- one V atom on defect-free freestanding single-layer 1H-NbS$_{2}$, at the relaxed adatom position: rev-vdW-DF2 net atomic charge of V from Bader analysis 1.09 e, site-projected moment of V (Hirshfeld scheme) 0.00 μB, net spin moment 0 μB, r$_{min}$(V–S) 2.17 Å, r$_{min}$(V–Nb) 2.87 Å
- the reaction Ni(acac)2(g) + 3/2 [Al(N(CH3)2)3]2(g) → NiAl(s) + 2 Al(N(CH3)2)2(acac)(g) + 5 CH3NCH2(g) + 5/2 H2(g), acac: acetylacetonate: ωB97M-V with measured sublimation enthalpies and rev-vdW-DF2's formation energy of the solid (remark: this method missed its lab check) reaction enthalpy ΔH at T = 298 K 4.30 eV
- aluminum (space group Fm$\bar{3}$m), slip by 1/2[110] on the (001) plane: PBEsol on r2SCAN geometries (remark: not checked against measurements) unstable stacking energy, atoms relaxed only perpendicular to the fault plane 395 mJ/m²
- gaseous SnCl4(NH3), name: amminetetrachlorotin: ωB97M-V without VV10//ωB97X-D3(BJ) molecular dipole moment 5.80 D